Simulation summary

We ran r2SCAN meta-GGA on BiBaCs [P4/nmm] (at 3 GPa) and found that its θ_D^el is 76.56 K.

We ran PBEsol+SOC on Pt₂Fe₅ [C2/m] and found that its total magnetic moment per atom is 1.98 μB/atom.

We ran HSE06+D3(BJ) on Te (tellurium) [C2/c] and found that its calculated energy band gap is 0.43 eV. In experiments on Te (hexagonal, P3121), the band gap is 0.33 eV.

We ran PET-OMat-S (machine-learned potential) on AlCr₅ [C2/m] and found that its mean atomic volume is 12.0 Å³ per atom.

We ran SOGGA on NiSeTe [P2₁3] and found that its formation energy is -0.29 eV per atom.

When Al₂GaSc₃N₆ [Cm] (ε_[001] = +1.6%, uniaxial) is calculated with GGA-PBEsol, the electron effective mass is 0.74 m_0.

When Ti₄S₆TeSe [P1] is calculated with r2SCAN+D3(BJ), the formation energy is -1.30 eV per atom.

We ran mTASK on Mg₂C₃ (dimagnesium tricarbide) [Pnnm] (at 12 GPa) and found that its harmonic mean of the directional hole effective masses is 1.135 m_0 and its median of the energy distribution of optical transitions is 6.148 eV.

When In3Ga4P6As [Cm] (-2.25% biaxial strain in the (100) plane) is calculated with r2SCAN meta-GGA, the mean atomic volume is 22.1 Å³ per atom.

We ran DFT-LDA on PNO₂F₆ [C2/m] and found that its mean atomic volume is 9.8 Å³ per atom.

We ran r2SCAN meta-GGA on NbWCoAl6 [P2] and found that its formation energy is -0.15 eV per atom.

We ran rev-vdW-DF2 on TiS₅ [Cmcm] and found that its mean atomic volume is 20.1 Å³ per atom.

We ran DFT-LDA on Au₂Ca₂STeF₂ [P4mm] and found that its frequency of the lowest Γ-point optical mode (negative values denote imaginary frequencies) is -65.70 1/cm.

When Al₃Ru₂Nb [P4/mmm] is calculated with PET-OMat-S (machine-learned potential), the formation energy is -0.54 eV per atom.

We ran GGA-PBEsol on Au₃AlO₆ [C2/m] (ε_[010] = -1%, uniaxial) and found that its energy relative to the unstrained structure is 0.914 meV per atom and its uniaxial stress (+ tensile, − compressive) is -2.162 GPa.

When CuAuO [P2₁/m] ((100) in-plane biaxial strain of -1%) is calculated with GGA-PBEsol, the mean atomic volume is 14.7 Å³ per atom.

When Co₁₀Cu₂MoW₃ [P4/mmm] (at 5 GPa) is calculated with r2SCAN meta-GGA, the mean atomic volume is 11.4 Å³ per atom.

We ran N12 on Sc3GeN [Pm-3m] (at 6 GPa) and found that its DOS within ~0.2 eV of E_F is 0.533 states/eV per atom.

When ZrVS₂Se₂ [P3̄m1] (at 2 GPa) is calculated with rev-vdW-DF2, the total magnetic moment per atom is 0.16 μB/atom.

We ran r2SCAN+rVV10 on MoNbSeTe3 [P3m1] (on the lattice of MoVSeTe3) and found that its total magnetic moment per atom is 0.14 μB/atom.

We ran HSE06 hybrid DFT on La4Sn3 [R-3] and found that its mean atomic volume is 33.9 Å³ per atom.

When CdMgSe₂ [P4/mmm] is calculated with HISS, the mean atomic volume is 21.7 Å³ per atom.

When BeSe₂ [Pnnm] (at 4 GPa) is calculated with PBE0, the calculated energy band gap is 1.65 eV.

We ran PBEsol+DMFT on W5Mn3 [I4/mmm] (on the lattice of Fe5Mn3) and found that its max. long-lived d moment (PM state) is 0.237 μ_B, its largest instantaneous d-shell magnetic moment is 1.793 μ_B and its ratio of the quasiparticle effective mass to the band mass is 1.189.